Mg<sub>3</sub>AlSb<sub>3</sub> in Pnma / r2SCAN shifted to the HSE06 gap+SOC / zero-frequency electronic refractive index 4.04 / electronic contribution to the dielectric constant 16.3 / refractive index at 589 nm 4.97 / long-wavelength refractive-index anisotropy 0.240 / optical anisotropy Δn (589 nm) 0.323 / absorption threshold for vertical transitions at α = 1 μm⁻¹ 1.17 eV
La<sub>7</sub>GaBi<sub>2</sub>N<sub>2</sub> in I4/mmm / r2SCAN+rVV10 / intraband plasma frequency 2.89 eV / v<sub>F</sub>,rms 3.73 ×10⁵ m/s / ρλ 22.8 ×10⁻¹⁶ Ω m² / minimum plasma energy ħω_p 1.55 eV / ħω_p (max) 3.37 eV / resistivity–mean free path product along the best axis 17.2 ×10⁻¹⁶ Ω m²
C<sub>18</sub>H<sub>30</sub>CoN<sub>8</sub>O<sub>10</sub> in P-1 / r2SCAN+rVV10 / formation energy relative to the convex hull 156 meV per atom / crystal binding energy relative to isolated atoms 4.62 eV per atom / mass density 1.66 g cm⁻³
BaAgInP<sub>2</sub> in C2/m / r2SCAN+rVV10 / conduction-band effective mass 0.19 m_e